First-principles data

| formula | case | theory | remark | W 4f7/2 binding energy (referenced to the Fermi level, calibrated to one measured line) [eV] | ΔE_B(W 4f7/2) relative to the substrate line [eV] | W 4f7/2 XPS shift due to initial-state effects, measured from the substrate's own peak [eV] | screening component of the substrate-referenced tungsten 4f7/2 binding-energy shift [eV] |
|---|---|---|---|---|---|---|---|
| clean W(110) | surface W atom (bonded to 10 W, and to N of the adsorbate; 0.2 Å above the adsorbate-free surface's top heavy atom; one of 3 alike) beside intact adsorbed SiH(NMe2)3, coverage 0.88 per nm² | r2SCAN ΔSCF on r2SCAN+rVV10 geometries | its lab check passed, but had no case like this; at best metastable, as a reacted form is lower | 31.36 | -0.03 | 0.12 | -0.15 |